r²SCAN gives NiPtAg12 in P-1 an electronic DOS in a window of about ±0.4 eV centered on the Fermi energy of 0.413 states/eV per atom.
GGA-PBEsol gives Sc$_{2}$GeSe in C2/c, #15 an electronic DOS in a window of about ±0.4 eV centered on the Fermi energy of 0.256 states/eV per atom and an energy relative to the Pmmn ordering of -8.975 meV atom⁻¹.
v2-sregTM gives Sn$_{2}$AuPt$_{9}$ in P4/mmm, #123 ((001) in-plane biaxial strain of +2%) an electronic DOS in a window of about ±0.4 eV centered on the Fermi energy of 0.809 states/eV per atom.
GGA-PBEsol predicts that NiAs-type SnIr has an electronic DOS in a window of about ±0.4 eV centered on the Fermi energy of 0.449 states/eV per atom.
r2SCAN-L predicts that TaMoCN in P63mc (P3m1 order with 25% unlike pairs) (remark: doubtful: a label or description may not fit the structure that was computed) has an electronic DOS in a window of about ±0.4 eV centered on the Fermi energy of 0.470 states/eV per atom.
SOGGA11 gives MnGaCu$_{2}$Se$_{4}$ in Ama2, #40 (remark: not the ground state) an electronic DOS in a window of about ±0.4 eV centered on the Fermi energy of 0.404 states/eV per atom, a spin polarization near E$_{F}$ of 41.06 % and a largest local spin magnetic moment μ$_{spin}$ of 3.976 Bohr magnetons.
r²SCAN predicts that VHf$_{2}$TiO$_{8}$ in C222, #21 ((100) in-plane biaxial strain of -1%) (remark: doubtful: the cells may be in different spin or electronic states, so their differences needn't come from the stated change) has an electronic DOS in a window of about ±0.4 eV centered on the Fermi energy of 0.121 states/eV per atom.
AM05 gives PdPtCo$_{3}$ in R3m, #160 (spin polarisation off) an electronic DOS in a window of about ±0.4 eV centered on the Fermi energy of 2.318 states/eV per atom.
OFR2 gives Ga$_{10}$NiLa$_{2}$ in I4/mmm, #139 an electronic DOS in a window of about ±0.4 eV centered on the Fermi energy of 0.269 states/eV per atom.
r²SCAN gives Al$_{3}$Cu$_{7}$Ru$_{2}$ in I$\bar{4}$m2, #119 an electronic DOS in a window of about ±0.4 eV centered on the Fermi energy of 0.375 states/eV per atom, a spin polarization near E$_{F}$ of -11.68 % and a largest local spin magnetic moment μ$_{spin}$ of 0.626 Bohr magnetons.
DFT-LDA predicts that Ru2Ir9Co in P4/mmm (+2.4% biaxial strain in the (001) plane) has an electronic DOS in a window of about ±0.4 eV centered on the Fermi energy of 1.075 states/eV per atom and a spin polarization near E$_{F}$ of -0.01 %.
GGA-PBEsol gives Sn$_{3}$Sb$_{2}$Se$_{6}$ in P$\bar{3}$1m, #162 an electronic DOS in a window of about ±0.4 eV centered on the Fermi energy of 0.185 states/eV per atom.
GGA-PBEsol predicts that Y3Cu3AlIn2 in Ama2 has an electronic DOS in a window of about ±0.4 eV centered on the Fermi energy of 0.532 states/eV per atom and an energy per atom referenced to the Amm2-ordered phase with 67% unlike pairs of 4.531 meV atom⁻¹.
WC gives BaYSi4 in P6/mmm an electronic DOS in a window of about ±0.4 eV centered on the Fermi energy of 0.474 states/eV per atom.
vdW-DF-cx predicts that RhCo$_{3}$Y$_{2}$B$_{4}$C$_{2}$ in C222, #21 (remark: doubtful: the average over energy may be far from the value at the Fermi level itself, and can even change the other way) has an electronic DOS in a window of about ±0.4 eV centered on the Fermi energy of 0.711 states/eV per atom.
DFT-LDA gives Cd7S5SeTe in R3m an electronic DOS in a window of about ±0.4 eV centered on the Fermi energy of 0.154 states/eV per atom.
r²SCAN predicts that HfCoSi in Pnma (-2% biaxial strain in the (010) plane) has an electronic DOS in a window of about ±0.4 eV centered on the Fermi energy of 0.657 states/eV per atom, an E$_{strain}$ of 12.89 meV atom⁻¹ and a ⟨σ$_{∥}$⟩ (tension positive) of -7.299 GPa.
HSE06+D3(BJ) gives W$_{3}$TaSe$_{8}$ in P$\bar{6}$m2, #187 (uniaxial strain ε = -2% along [11$\bar{2}$0]) an electronic DOS in a window of about ±0.4 eV centered on the Fermi energy of 0.151 states/eV per atom.
rev-vdW-DF2 gives NbPt2Te8W in Pmm2 an electronic DOS in a window of about ±0.4 eV centered on the Fermi energy of 0.484 states/eV per atom.
r²SCAN predicts that Mo$_{4}$WGe$_{3}$ in I4/mcm, #140 has an electronic DOS in a window of about ±0.4 eV centered on the Fermi energy of 0.645 states/eV per atom.
GGA-PBEsol predicts that Ni$_{8}$Nb$_{3}$Ta in P3m1, #156 has an electronic DOS in a window of about ±0.4 eV centered on the Fermi energy of 1.309 states/eV per atom.
r2SCAN+rVV10 gives Ga$_{6}$PtNi$_{3}$La in Amm2, #38 an electronic DOS in a window of about ±0.4 eV centered on the Fermi energy of 0.387 states/eV per atom.
r²SCAN predicts that Ga$_{2}$In$_{5}$NSb$_{6}$ in R3m, #160 has an electronic DOS in a window of about ±0.4 eV centered on the Fermi energy of 0.122 states/eV per atom.
r²SCAN gives HgSn$_{2}$Cd$_{2}$Te$_{5}$ in P$\bar{1}$, #2 an electronic DOS in a window of about ±0.4 eV centered on the Fermi energy of 0.262 states/eV per atom.
GGA-PBEsol gives CoCeSb$_{2}$ in P4/nmm, #129 (90° magnetic spiral) an electronic DOS in a window of about ±0.4 eV centered on the Fermi energy of 1.797 states/eV per atom, a largest local spin magnetic moment μ$_{spin}$ of 0.815 Bohr magnetons and a total energy relative to the calculation initialised with parallel magnetic moments of 60.51 meV per Co atom.
r²SCAN predicts that Co$_{10}$TaNb in P312, #149 (under 1.5 GPa pressure) has an electronic DOS in a window of about ±0.4 eV centered on the Fermi energy of 1.024 states/eV per atom, a spin polarization near E$_{F}$ of -56.67 % and a largest local spin magnetic moment μ$_{spin}$ of 1.584 Bohr magnetons.
HSE predicts that Al$_{3}$CuTi$_{2}$ in P6$_{3}$/mmc, #194 ([11$\bar{2}$0], [0001] shear strain component = +1.2%) has an electronic DOS in a window of about ±0.4 eV centered on the Fermi energy of 0.360 states/eV per atom, a spin polarization near E$_{F}$ of -33.98 % and a largest local spin magnetic moment μ$_{spin}$ of 0.819 Bohr magnetons.
r2SCAN+D3(BJ) gives Ti2Pt3S4Se6 in P3m1 (at 2 GPa) an electronic DOS in a window of about ±0.4 eV centered on the Fermi energy of 0.299 states/eV per atom.
GGA-PBEsol predicts that Y$_{6}$CdMgSi$_{4}$ in P4/mmm, #123 has an electronic DOS in a window of about ±0.4 eV centered on the Fermi energy of 0.832 states/eV per atom.
GGA-PBEsol predicts that SnPt3Te8 in P2/m (-1.5% biaxial strain in the (010) plane) (remark: doubtful: it relaxed to a cell whose proportions differ from the given one's by over 8%) has an electronic DOS in a window of about ±0.4 eV centered on the Fermi energy of 0.381 states/eV per atom, an E$_{strain}$ of 4.280 meV atom⁻¹ and a ⟨σ$_{∥}$⟩ (tension positive) of -1.833 GPa.
rev-vdW-DF2 predicts that Sb3AsS3 in R-3m (-0.75% biaxial strain in the (0001) plane) has an electronic DOS in a window of about ±0.4 eV centered on the Fermi energy of 0.122 states/eV per atom, an E$_{strain}$ of 0.848 meV atom⁻¹ and a ⟨σ$_{∥}$⟩ (tension positive) of -0.681 GPa.
r²SCAN predicts that NiCuO$_{2}$ in Pmmm, #47 (uniaxial [010] strain of +1%, laterally clamped) has an electronic DOS in a window of about ±0.4 eV centered on the Fermi energy of 0.499 states/eV per atom, an E$_{strain}$ of 0.808 meV atom⁻¹ and a σ (uniaxial, tension positive) of 2.553 GPa.